Computed values

| Compound | Space group | Method | Result |
|---|---|---|---|
| SrBa2Li4As4 | Immm | r2SCAN | elastic constant (C44) 25.4 GPa; elastic constant (C55) 37.4 GPa; elastic constant (C66) 36.0 GPa |
| Cu2Ir | C2/m | r2SCAN | elastic constant (C46) -18.7 GPa |